## gas-phase dissociative ionization e⁻ + MgCp2 → MgCp + Cp⁺ + 2 e⁻
ωB97M-V//ωB97X-D3(BJ) results
remark: not checked against measurements
E_th (thermochemical, 0 K): 11.85 eV

## gas-phase dissociative ionization e⁻ + ZnCl2(NMe3) → ZnCl(NMe3) + Cl⁺ + 2 e⁻
PBE0-D3(BJ)//ωB97X-D3(BJ) results
remark: not checked against measurements
E_th (thermochemical, 0 K): 17.59 eV

## H2S adsorbed on bare Mo(110), coverage 0.89 per nm², reacted: split into S (on Mo) and 2 × H (on Mo), 2 S-H bonds opened
r2SCAN+rVV10 results
remark: this method missed its lab check; other products may be lower
reactive adsorption energy from the gas (negative if exothermic): -4.90 eV

## LaRhSi (P213, No. 198), geometry optimized at the r²SCAN level
r2SCAN + Boltzmann transport with a constant mean free path results
remark: this method missed its lab check
single-band carrier concentration at 295 K from the absolute value of the mean R_H: 0.592 ×10²² cm⁻³
carrier Hall mobility normalised to a mean free path of 1 nm at 295 K: 2.79 cm² V⁻¹ s⁻¹

## amorphous In-Zn mixed oxide with a molar In-to-Zn ratio of 5:1, O atom (bonded to 4 In; 2.54 Å from the defect) at interstitial H (charge -1; as H on metal; nearest metals In at 2.0 Å, In at 2.0 Å, In at 2.7 Å, In at 3.1 Å and In at 3.2 Å)
HSE06 on r2SCAN geometries results
remark: such values missed their lab check; a learned potential made the glass; usually not the lowest form at this charge; includes a lasting rearrangement of the glass; the sign means little, as η is near 1
¹⁷O NMR quadrupolar coupling parameter C_Q: 2.39 MHz

## gas-phase dissociation Zn(MeCp) → Zn + MeCp
CCSD(T)//ωB97X-D3(BJ) results
remark: not checked against measurements
bond strength (BDE, 0 K): 0.86 eV

## InGaZnO4 (amorphous), O atom (bonded to 2 Ga and 1 Zn; 3.94 Å from the defect) at an O vacancy holding two H (charge +2; as one H on metal and a hydroxyl; the missing O was bonded to 3 In and 1 Zn; nearest metals In at 1.8 Å, Zn at 2.0 Å, In at 2.4 Å, In at 2.6 Å and Ga at 3.5 Å)
LAK on r2SCAN geometries results
remark: such values missed their lab check; a learned potential made the glass; includes a lasting rearrangement of the glass
¹⁷O NMR quadrupolar coupling parameter C_Q: 5.43 MHz

## SiO2 (amorphous, surface OH: 4.1 nm⁻²), band of the symmetric C-H stretch of CH3 bonded to O (2 modes per cell) at the reacting site after the step O-H* + Si(nPr)(OMe)3 → O-Si(nPr)(OMe)2* + MeOH, cell area 1.5 nm²
r2SCAN+rVV10 results
remark: such values missed their lab check in r2SCAN+rVV10; one small patch, and a learned potential made the glass; the product may have lower forms
intensity-weighted band centre (harmonic): 3010 cm⁻¹
anharmonicity-corrected wavenumber (Morse model): 2880 cm⁻¹
vibrational wavenumber in the harmonic approximation with hydrogen exchanged for deuterium: 2156 cm⁻¹

## Si(100)-(2×1), with one OH and one H on each dimer, and every OH on the same side of the row, surface O atom (bonded to H and Si, and to Zr of the adsorbate; level with the adsorbate-free surface's top heavy atom; one of 2 alike) beside intact adsorbed ZrCl4, coverage 0.85 per nm²
r2SCAN+rVV10 results
internuclear distance of the oxygen-hydrogen bond: 0.97 Å
internuclear distance of the oxygen-silicon bond: 1.70 Å
bond length between surface O and adsorbate Zr: 2.39 Å

## Ga2O3 (amorphous), Ga atom (neighbours O at 1.83, 1.83, 1.88 and 1.90 Å; nearest metal Ga at 2.99 Å; 2.45 Å from the defect) at interstitial H (charge 0; as unbonded H; nearest metals Ga at 2.4 Å, Ga at 2.4 Å, Ga at 2.5 Å, Ga at 2.7 Å and Ga at 3.0 Å)
r2SCAN results
remark: a learned potential made the glass; this method's Ga and In couplings were 30 to 70% too small in two measured radicals; the isotropic part lacks core polarization; this form is never the stable one in HSE06
isotropic average Tr(A)/3 of the ⁶⁹Ga hyperfine tensor: -50.2 MHz
smallest-magnitude principal value of the ⁶⁹Ga hyperfine tensor: -49.3 MHz
⁶⁹Ga hyperfine principal value (intermediate in magnitude): -50.5 MHz
largest-magnitude principal value of the ⁶⁹Ga hyperfine tensor: -50.7 MHz

## an O vacancy near the interface of Al2O3 on Si(001), 0.2 Å into the amorphous Al2O3 from interface 1, the upper (001) face of Si against Al2O3, total charge 0, reaction: among the atoms of the O vacancy + H2, a step that breaks Si-Si, Al-O, O-Al, O-Al and H-H and forms Si-H, Si-H, Si-H and Al-H
HSE06 results
remark: one path at one site in one model; a more direct path may be much lower; not checked against measurements
transition-state energy relative to the isolated neutral site and gas-phase H2: 2.09 eV

## non-crystalline In–Ga–Zn oxide with [In]:[Ga]:[Zn] = 3:1:2, O atom (bonded to 3 In and 1 Zn; 2.81 Å from the defect) at an O vacancy holding one H (charge +1; as H on metal; the missing O was bonded to 4 In; nearest metals In at 2.1 Å, In at 2.3 Å, In at 2.3 Å, In at 2.5 Å and Ga at 3.5 Å)
r2SCAN results
remark: not checked against measurements; a learned potential made the glass; without the cell's charged background, about 0.2 eV higher per unit of positive charge; with the core hole its sign may differ
ΔE_B(O 1s, initial state) with respect to the pristine-film O average: 0.08 eV
ΔE_B(O 1s, initial state) with respect to the same site in the defect-free cell: 0.18 eV

## gas-phase reaction CH3N(CH3)CH2C(CH3)O → CH3C(CH2)O + N(CH3)2
ωB97M(2)//PBE0-D3(BJ) results
remark: not checked against measurements
ΔH_rxn at 298 K: 310.1 kJ/mol

## pristine copper (111) substrate, Cl atom (in ClH2Si; bonded to Si) of reacted SiH3Cl (split into ClH2Si (on Cu) and H (on Cu)), coverage 1.14 × 10¹⁴ cm⁻²
r2SCAN ΔSCF on r2SCAN+rVV10 geometries results
remark: not checked against measurements; other products may be lower
Cl 2p3/2 binding energy shift relative to Cl bonded to Si in gas-phase SiH3Cl (work function of the adsorbate-free surface added): -2.52 eV
initial-state contribution to the chlorine 2p3/2 chemical shift from chlorine bonded to silicon in SiH3Cl vapour, corrected by adding the adsorbate-free substrate's work function: 0.41 eV
electronic relaxation part of the work-function-corrected chlorine 2p3/2 XPS shift vs. Cl attached to Si in SiH3Cl vapour (Φ of the adsorbate-free surface added): -2.93 eV

## bare, unpassivated NiSi(010) (space group No. 62, Pnma setting, b shortest), surface Ni atom (bonded to 5 Si, and to Si of the adsorbate; level with the adsorbate-free surface's top heavy atom) beside reacted Si2H6 (split into H4Si2 (on Ni) and 2 × H (on Si)), coverage 0.89 × 10¹⁴ cm⁻²
PBEsol ΔSCF on r2SCAN+rVV10 geometries results
remark: its lab check passed, but had no case like this; the thin slab distorts; the surface is metastable, as it has a lower form; its calibration, in a metal, may not carry over; other products may be lower
Ni 2p3/2 XPS peak position on a Fermi-referenced binding-energy scale calibrated with one measured line: 853.26 eV

## inward diffusion of H at the Si-terminated tetragonal WSi2(112) surface, 1.2 H atoms/nm², from its most stable site on the surface to that up to 2.15 Å deep
BEEF-vdW on rescaled rev-vdW-DF2 geometries results
remark: not checked against measurements
overall energy barrier without zero-point correction: 2.00 eV

## a free-standing (112) film of 8 cation layers cut from tetragonal (P42/nmc) ZrO2, indexed on a 3.6 × 3.6 × 5.2 Å cell, with 1 NH3 taken up on each face per 37 Å² cell
one-shot HSE06 on r2SCAN+rVV10 orbitals and geometries results
remark: not checked against measurements; it may have no barrier to the lower form; only metastable
surface energy per unit area (mean of both faces, relative to the crystal and free NH3 at 0 K): 0.93 J/m²
energy above the monoclinic bulk (space group P21/c), with NH3 referenced to the free molecule at 0 K: 364.3 meV per cation
E_ads per NH3 on the clean slab (negative if exothermic): -1.565 eV

## non-crystalline In–Ga–Zn oxide with [In]:[Ga]:[Zn] = 4:2:3, In atom (with a share of the trapped electrons; neighbours O at 2.18, 2.19, 2.20 and 2.30 Å; nearest metal In at 3.03 Å; 1.41 Å from the defect) at an O vacancy holding one H (charge -1; as H on metal; the missing O was bonded to 1 In, 1 Ga and 2 Zn; nearest metals In at 1.4 Å, In at 2.1 Å, In at 2.1 Å, Zn at 3.0 Å and Ga at 3.4 Å)
LAK on r2SCAN geometries results
remark: such values missed their lab check, which had only other elements; a learned potential made the glass; metals trap two of the electrons, and in HSE06 such forms are almost never as stable as charge +1; the sign means little, as η is near 1
C_Q (e²qQ/h) of ¹¹⁵In: -138 MHz
EFG asymmetry parameter η: 0.79

## H–O bond cleavage in adsorbed OH, leaving H* and O*, on tetragonal MoSi2(112) with Si termination
harmonic transition-state theory on optB88-vdW//rev-vdW-DF2 results
remark: the same calculation in rev-vdW-DF2 missed its lab check on barriers; the surface itself rearranges
log10(k_f/s⁻¹) at 200 °C: -1.9
log10(k_f/s⁻¹) at 300 °C: 0.6
log10(k_f/s⁻¹) at 400 °C: 2.3
log10 k_b (s⁻¹ per site, unit coverages) at 300 °C: -0.8

## hydroxylated α-Al2O3(0001) slab carrying 15.3 bridging OH groups per square nanometer of surface, O atom (in C2H6AlO3; bonded to C and O; accepting an H bond from O) of the adsorbed product of the step O-AlMe2* + O3 → O-AlMe(OOOMe)* (earlier: AlMe3 monomer binds at O-H and loses Me as CH4), coverage 0.73 × 10¹⁴ cm⁻²
r2SCAN on r2SCAN+rVV10 geometries results
remark: the product may have lower forms
Bader charge on O in the ground state: -0.63 e

## the reactant complex of the gas-phase ligand exchange RhCl(PF3)2 + Al(CH3)3 → Rh(CH3)(PF3)2 + Al(CH3)2Cl, singlet
PBE0-D3(BJ)//ωB97X-D3(BJ) results
remark: not checked against measurements
ΔH(298 K) relative to separated reactants: -138.7 kJ/mol

## anatase TiO2:B (2 B replacing Ti, 1 O vacancy, 12-formula-unit cell), relaxed to zero stress, lowest-energy configuration sampled, SG P1, axes as in ideal anatase, a ≤ b
LDA results
remark: not checked against measurements
a-axis lattice constant: 3.746 Å
lattice parameter b: 3.766 Å
unit cell parameter c: 9.471 Å
formula unit volume V_fu: 33.39 Å³
maximum deviation of the cell angles from 90°: 1.6 deg

## an isolated pair of neutral Ga and I atoms, lowest electronic state found, classical scattering by the repulsive part of the potential, by centre-of-mass energy
scalar-relativistic CCSD(T) results
remark: not checked against measurements
elastic momentum-transfer cross section Q_m at 100 eV: 4.67 Å²
elastic momentum-transfer cross section Q_m at 300 eV: 2.96 Å²

## dissociative ionization of gas-phase MoHCl by electron impact to give MoH⁺ + Cl + 2e⁻
PBE0-D3(BJ)//ωB97X-D3(BJ) results
remark: not checked against measurements
E_th (thermochemical, 0 K): 11.56 eV

## gaseous In(OAc)2, name: bis(acetato)indium
binary-encounter-Bethe (BEB) theory on Hartree-Fock orbitals with an ωB97M-V threshold results
remark: not checked against measurements
electron-impact total ionization cross section (TICS) at 70 eV: 16.5 Å²
electron-impact total ionization cross section (TICS) at 100 eV: 16.9 Å²
electron-impact total ionization cross section (TICS) at 200 eV: 14.5 Å²
electron-impact total ionization cross section (TICS) at 500 eV: 9.07 Å²
electron-impact total ionization cross section (TICS) at 1000 eV: 5.66 Å²

## initially clean Pt(111) after adsorption of 1.2 Br atoms per nm², reaction Br(g) → Br(surface), 0.80 nm² surface cell
RPBE//r2SCAN+rVV10 results
remark: r2SCAN+rVV10 missed its lab check; r2SCAN+rVV10's magnetism here may be an artefact
average ΔE of reaction over the coverage range from zero to the present coverage: -2.07 eV

## loss of one H atom from adsorbed CHNH to the Co/Si-terminated CoSi2(110) surface, leaving HCN* and H*
RPBE//rev-vdW-DF2 results
energy barrier for the surface reaction from the adsorbed initial state: 1.44 eV

## non-crystalline In–Ga–Zn oxide with [In]:[Ga]:[Zn] = 2:1:1, In atom (bonded to 5 O at 2.09 to 2.36 Å), melt-quench model no. 3, without defects
HSE06 on r2SCAN geometries results
remark: such values missed their lab check, which had only other elements; a learned potential made the glass
C_Q (e²qQ/h) of ¹¹⁵In: -158 MHz

## gaseous Si(SiMe3)Cl3, name: trichloro(trimethylsilyl)silane
B2GP-PLYP-D3(BJ)//ωB97X-D3(BJ) results
remark: not checked against measurements
EA_ad: 0.37 eV
first VDE of the corresponding monoanion: 2.53 eV

## amorphous In-Zn oxide (In:Zn = 1:2), In atom (bonded to 6 O; 3.61 Å from the defect) at an O vacancy holding two H (charge 0; as two H on metals; the missing O was bonded to 4 In; nearest metals In at 2.3 Å, In at 2.6 Å, In at 2.6 Å, In at 2.8 Å and Zn at 3.0 Å)
LAK on r2SCAN geometries results
remark: such values missed their lab check, which had only other elements; a learned potential made the glass
C_Q (e²qQ/h) of ¹¹⁵In: -222 MHz

## 4H-carborundum (P63mc, No. 186), diffusion of interstitial N, path: the lowest for long-range travel within one plane, charge -1
r2SCAN results
remark: a rival form or path lies close; not checked against measurements
lowest principal value of the elastic dipole difference, saddle point minus orientation-averaged ground state (positive = expansive): -11.3 eV
intermediate principal component of the activation elastic dipole, saddle point minus orientation-averaged ground state (positive if it expands the crystal): 2.6 eV
largest eigenvalue of ΔP_ij = P_ij(saddle) − ⟨P_ij(ground state)⟩ averaged over orientations (positive for lattice expansion): 14.7 eV

## gaseous TiH4⁺, doublet, rearranged, cation of: titanium tetrahydride
ωB97X-D3(BJ) results
minimum Ti-H distance: 1.905 Å